With r²SCAN on r²SCAN+rVV10 geometries, we obtain for a surface Al atom (bonded to 3 O, and to Cl of the adsorbate; 0.5 Å above the adsorbate-free surface's top heavy atom) beside reacted SnCl4 (split into Cl3Sn (on Al and O) and Cl (on Al)) on pristine α-Al2O3(0001) (coverage 0.73 × 10¹⁴ cm⁻²) (remark: other products may be lower) an atoms-in-molecules (AIM) charge on Al in the ground state of 2.47 e and a Bader charge on core-ionised Al, counting the hole's positive charge of 2.90 e.
Calculations on Si on Al's site next to interstitial N in wurtzite AlN (space group P63mc) (charge 0) with r2SCAN yield an atoms-in-molecules (AIM) charge of one aluminum atom 2.8 Å from the defect's center of 2.42 e, an Al Bader charge averaged over 2 atoms located 3.1 Å from the center of the defect of 2.40 e, an Al Bader charge averaged over 3 atoms located 3.2 Å from the center of the defect of 2.40 e, a N Bader charge averaged over 2 atoms located 3.2 Å from the center of the defect of -2.39 e, an Al Bader charge averaged over 2 atoms located 3.7 Å from the center of the defect of 2.40 e and an atoms-in-molecules (AIM) charge of one nitrogen atom 4.4 Å from the defect's center of -2.39 e.
Calculations on a surface Al atom (bonded to 6 Ni and 4 Al, and to S of the adsorbate; level with the adsorbate-free surface's top heavy atom; one of 2 alike) beside adsorbed atomic S on clean NiAl(110) surface (coverage 1.08 × 10¹⁴ cm⁻²) with r²SCAN on r²SCAN+rVV10 geometries yield an atoms-in-molecules (AIM) charge on Al in the ground state of 1.68 e and a Bader charge on core-ionised Al, counting the hole's positive charge of 0.24 e.